First-principles data

Within r2SCAN, the Mo-F complex (substitutional Mo and off-center substitutional F on two Ru sites) in Ru (space group #194) (3.43 Å pair in a 96-site cell, parent sites 3.79 Å apart, 2 host atoms common to both first shells, F–Ru coordination number 3) (remark: this method missed its lab check on indium's pairs in Cu and Ag; may include binding to the vacancy beside F; the interaction reaches far, so further shells and periodic images may matter) is found to have a binding energy (positive if they attract) of -0.040 eV.
The Ta_Cu–Ta_Cu defect pair in Cu (space group Fm-3m, No. 225) (108-site supercell, pair separation 4.42 Å, lattice-site separation 4.37 Å, 2 common host neighbors) was studied in r2SCAN (remark: this method missed its lab check on indium's pairs in Cu and Ag; the interaction reaches far, so further shells and periodic images may matter), where its binding energy (positive if they attract) equals 0.189 eV.
A pair of substitutional chlorine (replacing molybdenum) and interstitial oxygen atoms in Mo (space group Im-3m, No. 229) (supercell of 108 sites, pair distance 4.08 Å, 1 shared host neighbour, O with 5 neighbouring Mo) was studied in PBEsol on rescaled r2SCAN geometries (remark: not checked against measurements; the interaction reaches far, so further shells and periodic images may matter), where its binding energy (positive if they attract) equals 0.352 eV.
one niobium atom on an unsupported, defect-free monolayer of 1T-SnS2 was studied in r2SCAN+rVV10 (remark: this method missed its lab check; may not be converged; a lower state that displaces an atom of the sheet isn't counted), where its binding energy (at its deepest site, against the free atom, positive if bound) equals 5.49 eV and its energy relative to bulk Nb (at its deepest site) equals 1.27 eV.